When strontium tantalum oxynitride (SrTaO2N) [Pmn2_1] is calculated with r2SCAN shifted to the HSE06 gap, the long-wavelength index of refraction is 2.39, the high-frequency dielectric constant is 5.72, the real refractive index (589 nm) is 2.58, the long-wavelength Δn is 0.381, the birefringence Δn at 589 nm is 0.631 and the photon energy hν at the 1 per micron onset of direct absorption is 2.39 eV. We ran r2SCAN shifted to the HSE06 gap on Ag2RhV2S6 [P-1] and found that its long-wavelength index of refraction is 2.99, its high-frequency dielectric constant is 8.91, its real refractive index (589 nm) is 3.61, its long-wavelength Δn is 0.281, its birefringence Δn at 589 nm is 0.868 and its photon energy hν at the 1 per micron onset of direct absorption is 1.74 eV. When LaAg3F12 [R-3c] is calculated with r2SCAN shifted to the HSE06 gap, the long-wavelength index of refraction is 1.86, the high-frequency dielectric constant is 3.46, the real refractive index (589 nm) is 1.94, the long-wavelength Δn is 0.499, the birefringence Δn at 589 nm is 0.585 and the Abbe's number is 14. When Ba2Ca2Bi2S [I4/mmm] is calculated with r2SCAN shifted to the HSE06 gap + SOC, the long-wavelength index of refraction is 3.23, the high-frequency dielectric constant is 10.4, the real refractive index (589 nm) is 3.54, the long-wavelength Δn is 0.338, the birefringence Δn at 589 nm is 0.499 and the photon energy hν at the 1 per micron onset of direct absorption is 0.49 eV.